Formula & Space group & Functional & Static relative permittivity & measured \\
\hline
Sc2Ti2O7 & No. 2 & r2SCANh & 34.4 & - \\
Al2GeS & No. 122 & r2SCANh & 11.7 & - \\
CaHfBr6 & No. 162 & PBE0 & 4.2 & - \\
ZrOTe & No. 129 & HSE06 hybrid DFT & 16.6 & - \\
Y2O2(O2) & No. 12 & r2SCANh & 11.2 & - \\
BaBi2O6 & No. 162 & r2SCAN meta-GGA & 11.4 & - \\
KIO4 & I41/a & HSE06 hybrid DFT & 5.8 & static permittivity = 5.09 (scheelite structure, polycrystal, 298 K) \\
ordered InAs0.25P0.75 & No. 38 & r2SCANh & 12.5 & - \\
cubic BaSnO3 & Pm-3m & r2SCAN meta-GGA & 18.3 & static permittivity = 18 (cubic perovskite) \\
Zn2Ge3O8 & No. 212 & r2SCAN meta-GGA & 9.6 & - \\
scandium metaphosphate & No. 9 & r2SCAN meta-GGA & 6.3 & - \\
ordered Sr0.75Ca0.25O & No. 221 & r2SCAN meta-GGA & 38.5 & - \\
Li3B3As2O9 & P21/c & r2SCANh & 9.8 & - \\
ordered ZnTe0.2Se0.8 & No. 119 & r2SCANh & 9.4 & - \\
Cu2CdSiTeSe3 & No. 8 & r2SCAN meta-GGA & 11.7 & - \\
BaSi2-type barium digermanide & - & r2SCAN meta-GGA & 18.7 & - \\